gamma-MoC; DFT-r2SCAN; formation energy per atom -0.21 eV atom⁻¹ [measured: formation enthalpy -8.4 kJ/mol (simple hexagonal, 298 K)]
Nb2CSi [Pmc21, #26]; DFT-PBEsol; formation energy per atom -0.26 eV atom⁻¹
CuCd2ZnO4 [Amm2, #38]; DFT-PBEsol; formation energy per atom -0.95 eV atom⁻¹
ReSSe [P3m1]; PBE+D3(BJ); formation energy per atom -0.26 eV atom⁻¹
ordered Sn0.5Ge0.5Se0.5Te0.5 [Pmn21, #31]; rev-vdW-DF2; formation energy per atom -0.26 eV atom⁻¹
ScAlTe2H2 [Pmm2, #25]; DFT-PBEsol; formation energy per atom -0.41 eV atom⁻¹
AlSi2Se6 [C222, #21]; DFT-PBEsol; formation energy per atom -0.18 eV atom⁻¹
Mo6InAs [Pm-3]; PET-OMAD-S (machine-learned potential); formation energy per atom 0.03 eV atom⁻¹
ordered AlTe0.25Se0.25S0.5 [P3m1, #156]; PET-MAD-S 1.6+D3(BJ) (machine-learned potential); formation energy per atom -0.79 eV atom⁻¹
Sn4Se3Te [Pm]; PET-MAD-S 1.6 (machine-learned potential) (remark: doubtful: it includes the strain energy of another functional's geometry); formation energy per atom -0.39 eV atom⁻¹
GeSbSe [Pnna, #52]; PET-OMAD-S+D3(BJ) (machine-learned potential); formation energy per atom -0.06 eV atom⁻¹
PbMg3S4 [R3m, #160]; DFT-PBEsol; formation energy per atom -1.11 eV atom⁻¹